First-principles data

FePbF6 (space group Fm-3m) was studied in r2SCAN+rVV10, where its density of states within about 0.2 eV of the Fermi energy equals 0.100 states/eV per atom, its degree of spin polarisation around EF equals -56.46 % and its maximum local spin moment equals 3.968 Bohr magnetons.
tetragonal NiCu2Si (space group I4/mmm) was studied in PBEsol, where its density of states within about 0.2 eV of the Fermi energy equals 0.357 states/eV per atom, its average electron speed at the Fermi level equals 6.404 10⁵ m/s, its G_VRH equals 56.43 GPa, its E_VRH equals 154.2 GPa, its elastic tensor component C11 equals 235.9 GPa and its elastic tensor component C12 equals 214.8 GPa.
Sn3S3Se2Te (space group P3m1) (on the lattice of Zr3S3Se2Te) was studied in HSE06, where its density of states within about 0.2 eV of the Fermi energy equals 0.116 states/eV per atom.
Within r²SCAN, Sr2CuZn (space group Amm2) is found to have a density of states within about 0.2 eV of the Fermi energy of 0.619 states/eV per atom, an average electron speed at the Fermi level of 4.600 10⁵ m/s, a direction-averaged ωp of 4.006 eV and a ⟨ρλ⟩ (orientational average) of 19.32 10⁻¹⁶ Ω m².
Within LAK, trigonal Ag3InAl6 (space group P-3m1) (remark: doubtful) is found to have a density of states within about 0.2 eV of the Fermi energy of 0.301 states/eV per atom.
tetragonal RuSn2 (space group I4/mcm) (+1% biaxial strain in the (110) plane) was studied in WC, where its density of states within about 0.2 eV of the Fermi energy equals 0.654 states/eV per atom.
rhombohedral In5P2AsN2 (space group R3m) was studied in r²SCAN, where its density of states within about 0.2 eV of the Fermi energy equals 0.070 states/eV per atom.
Within LDA, tetragonal MgGa4 (space group I4/m) is found to have a density of states within about 0.2 eV of the Fermi energy of 0.414 states/eV per atom.
Within HSE06, trigonal SrMgAg2In2 (space group P-3m1) is found to have a density of states within about 0.2 eV of the Fermi energy of 0.371 states/eV per atom.
Within PBEsol, tetragonal LaAu4 (space group I4/mmm) is found to have a density of states within about 0.2 eV of the Fermi energy of 0.364 states/eV per atom, a G_VRH of 20.33 GPa, an E_VRH of 57.62 GPa, an elastic tensor component C11 of 159.3 GPa, an elastic tensor component C12 of 112.7 GPa and an elastic tensor component C13 of 86.59 GPa.
rhombohedral Sr2PtAl (space group R3m) (+2% uniaxial strain along [11-20]) was studied in r2SCAN+SOC, where its density of states within about 0.2 eV of the Fermi energy equals 0.772 states/eV per atom and its average electron speed at the Fermi level equals 4.219 10⁵ m/s.
Within GAM, orthorhombic Ta2V3 (space group Fmmm) (at 4 GPa) is found to have a density of states within about 0.2 eV of the Fermi energy of 1.523 states/eV per atom.
tetragonal SrCuSbF (space group P4/nmm) was studied in PBEsol, where its density of states within about 0.2 eV of the Fermi energy equals 0.229 states/eV per atom, its G_VRH equals 25.74 GPa, its E_VRH equals 67.51 GPa, its elastic tensor component C11 equals 86.35 GPa, its elastic tensor component C12 equals 52.86 GPa and its elastic tensor component C13 equals 46.66 GPa.
rhombohedral SrIrZn2 (space group R3m) (-3% biaxial strain in the (0001) plane) was studied in HSE12s, where its density of states within about 0.2 eV of the Fermi energy equals 0.298 states/eV per atom, its average electron speed at the Fermi level equals 5.503 10⁵ m/s, its strain-induced change in total energy equals 28.11 meV atom⁻¹ and its mean in-plane stress (negative in compression) equals -6.763 GPa.
Within PBEsol, trigonal Hg2B (space group P-3m1) is found to have a density of states within about 0.2 eV of the Fermi energy of 0.355 states/eV per atom.
hexagonal Ru3Zn (space group P-6m2) (+1% biaxial strain in the (10-10) plane) was studied in SCAN+rVV10, where its density of states within about 0.2 eV of the Fermi energy equals 0.517 states/eV per atom and its average electron speed at the Fermi level equals 5.374 10⁵ m/s.
Within HSEsol, MgPdCuGa (space group F-43m) is found to have a density of states within about 0.2 eV of the Fermi energy of 0.244 states/eV per atom and an average electron speed at the Fermi level of 13.40 10⁵ m/s.
hexagonal Ti3Cu4Si2 (space group P-62m) (on the lattice of Ti3Cu4Ge2) was studied in vdW-DF3-opt1, where its density of states within about 0.2 eV of the Fermi energy equals 0.512 states/eV per atom.
Within PBEsol, monoclinic Sr2SnPbSi (space group Pm) is found to have a density of states within about 0.2 eV of the Fermi energy of 0.414 states/eV per atom, a G_VRH of 16.54 GPa, an E_VRH of 43.24 GPa, a Poisson's ratio from the Hill-averaged bulk and shear moduli of 0.307, a vL (polycrystal) of 3.189 km/s and a transverse elastic wave velocity in the polycrystal of 1.682 km/s.
tetragonal HfPd5Zn (space group P4/mmm) was studied in SG4, where its density of states within about 0.2 eV of the Fermi energy equals 0.564 states/eV per atom.
L21 NbRu2Al (+1.6% uniaxial strain along [001]) was studied in optB86b-vdW, where its density of states within about 0.2 eV of the Fermi energy equals 0.074 states/eV per atom, its strain-induced change in total energy equals 3.615 meV atom⁻¹ and its longitudinal stress in uniaxial tension (+) or compression (−) equals 5.031 GPa.
Within r2SCAN+D3(BJ), tetragonal Ba2SrAg (space group P4/mmm) is found to have a density of states within about 0.2 eV of the Fermi energy of 1.002 states/eV per atom and an average electron speed at the Fermi level of 2.978 10⁵ m/s.
Within PBEsol, cubic ZrPd2In (space group Fm-3m) is found to have a density of states within about 0.2 eV of the Fermi energy of 0.662 states/eV per atom and an average electron speed at the Fermi level of 4.133 10⁵ m/s.
Hf2Cr3Mn (space group R-3m) (+3.6% uniaxial strain along [11-20], other dimensions held) was studied in r2SCAN+rVV10, where its density of states within about 0.2 eV of the Fermi energy equals 0.589 states/eV per atom, its strain-induced change in total energy equals 17.55 meV atom⁻¹ and its longitudinal stress in uniaxial tension (+) or compression (−) equals 10.61 GPa.